DFT results

La2CF2 (P-3m1, no. 164) / HSE06 hybrid DFT / theoretical energy gap: 1.6 eV
TiMoN (P31m) / DFT-LDA / N(E) within ~0.2 eV of EF: 0.492 states/eV per atom
CdCuOS (P4/nmm, no. 129) / r2SCAN meta-GGA (remark: without LO-TO splitting) / highest-frequency Γ mode without LO–TO splitting: 594 1/cm
YPd2AlGa2 (P-3m1, no. 164), with the lattice vectors of YPd2ZnGa2 / DFT (PBEsol) / phonon-limited basal-plane resistivity at room temperature: 27.45 μΩ·cm / ρph(300 K) along c: 37.66 μΩ·cm / EPC constant λ: 0.689 / electronic MFP λe (T = 300 K): 4.197 nm
GaAl4Sb5 (I-4m2, no. 119) / PET-OMAD-S+D3(BJ) (machine-learned potential) / enthalpy of formation: 0.0 eV per atom
Ti2AgAl3 (Cmmm) / HSE06 hybrid DFT (remark: without LO-TO splitting) / highest-frequency Γ mode without LO–TO splitting: 340 1/cm
Lu2Se3 (P-3m1, no. 164) / HSE06 hybrid DFT / volume per atom: 30 A^3/atom
Si5Sn (P3m1, no. 156) / PET-OMAD-S (machine-learned potential) / elastic stiffness coefficient c44: 32.63 GPa / Poisson's ratio νH in the Hill approximation: 0.283 / empirically predicted hardness HV: 5.766 GPa / longitudinal wave velocity of the polycrystalline aggregate: 6.247 km/s / S-wave velocity of the polycrystalline material: 3.434 km/s / Debye temperature from elastic wave velocities: 405.8 K